Calculations on Ir1 La2 Si3 [P6/mmm] with r2SCAN meta-GGA yield an unscreened free-carrier plasma energy ħω_p of 2.74 eV, a lowest bulk plasmon energy of 14.11 eV, a fraction of incident sunlight absorbed by an opaque specimen of 50 %, a luminous transmittance of a 10 nm thick film of 24 %, a width of the energy range where the principal components of Re ε differ in sign of 0.00 eV and an avg. Im ε_inter for λ from 800 to 2500 nm of 23.

Calculations on SrCu2GaAl [P4/nmm] with r2SCAN meta-GGA yield an unscreened free-carrier plasma energy ħω_p of 5.60 eV, a smallest principal Drude plasma energy ħω_p of 4.49 eV, a lowest bulk plasmon energy of 12.45 eV, a −ε_1/ε_2 at 633 nm of 1.3, a fraction of incident sunlight absorbed by an opaque specimen of 26 % and a luminous transmittance of a 10 nm thick film of 34 %.

Calculations on Ge3 Rh1 Y3 [C2/m] with r2SCAN meta-GGA yield an unscreened free-carrier plasma energy ħω_p of 2.30 eV, a smallest principal Drude plasma energy ħω_p of 2.15 eV, a lowest bulk plasmon energy of 15.38 eV, a fraction of incident sunlight absorbed by an opaque specimen of 52 %, a luminous transmittance of a 10 nm thick film of 32 % and a width of the energy range where the principal components of Re ε differ in sign of 0.00 eV.

Calculations on Ca8Rh3Ag2 [Cmmm] with r2SCAN meta-GGA yield an unscreened free-carrier plasma energy ħω_p of 2.15 eV, a smallest principal Drude plasma energy ħω_p of 2.03 eV, a lowest bulk plasmon energy of 8.89 eV, a −ε_1/ε_2 at 633 nm of 0.71, a fraction of incident sunlight absorbed by an opaque specimen of 38 % and a luminous transmittance of a 10 nm thick film of 41 %.

Calculations on Se3 Si1 Y4 [Cmmm] with r2SCAN meta-GGA yield an unscreened free-carrier plasma energy ħω_p of 4.18 eV, a smallest principal Drude plasma energy ħω_p of 4.03 eV, a lowest bulk plasmon energy of 16.65 eV, a fraction of incident sunlight absorbed by an opaque specimen of 57 %, a luminous transmittance of a 10 nm thick film of 54 % and a width of the energy range where the principal components of Re ε differ in sign of 0.00 eV.

Calculations on Au1 Ca1 Sc1 Sn1 [F-43m] with r2SCAN meta-GGA yield an unscreened free-carrier plasma energy ħω_p of 4.10 eV, a lowest bulk plasmon energy of 12.03 eV, a fraction of incident sunlight absorbed by an opaque specimen of 45 %, a luminous transmittance of a 10 nm thick film of 28 % and an avg. Im ε_inter for λ from 800 to 2500 nm of 26.

With r2SCAN meta-GGA, we obtain for Mg3RhSn [Cmcm] an unscreened free-carrier plasma energy ħω_p of 4.47 eV, a smallest principal Drude plasma energy ħω_p of 3.69 eV, a lowest bulk plasmon energy of 13.55 eV, a fraction of incident sunlight absorbed by an opaque specimen of 41 %, a luminous transmittance of a 10 nm thick film of 22 % and a width of the energy range where the principal components of Re ε differ in sign of 0.00 eV.

With r2SCAN meta-GGA, we obtain for Pd1 Sn3 Y4 [Pmm2] an unscreened free-carrier plasma energy ħω_p of 2.69 eV, a smallest principal Drude plasma energy ħω_p of 1.72 eV, a lowest bulk plasmon energy of 13.22 eV, a fraction of incident sunlight absorbed by an opaque specimen of 50 %, a luminous transmittance of a 10 nm thick film of 36 % and a width of the energy range where the principal components of Re ε differ in sign of 0.00 eV.